Computed values

* alpha-germanium selenide (space group Pnma), Ni(Ge): DFT-HSE06 (remark: less sure for a partly filled d or f shell; this method missed its lab check) acceptor level (0/−1) above E_v 0.61 eV, acceptor level (0/−1) below E_c 0.75 eV
* cristobalite-like germanium diselenide (space group I-42d), Mo(Ge): DFT-HSE06 (remark: less sure for a partly filled d or f shell; the host's gap may be too narrow) donor level (+1/0) above E_v 0.82 eV, donor level (+1/0) below E_c 1.66 eV
* diamond cubic silicon, Pt(Si)–Na(i) center, total spin moment of 0 μB in the +1 charge state and 1 μB in the 0 charge state: DFT-r2SCAN (remark: the spin is unsure; this method missed its lab check) donor level (+1/0) above E_v 0.35 eV, donor level (+1/0) below E_c 0.42 eV
* monoclinic hafnia (space group P21/c), B(i), total spin moment of 0 μB in the -1 charge state and 1 μB in the -2 charge state: DD-r2SCAN (remark: one charge is never the lowest (negative U)) double acceptor level (−1/−2) above E_v 5.57 eV, double acceptor level (−1/−2) below E_c 1.01 eV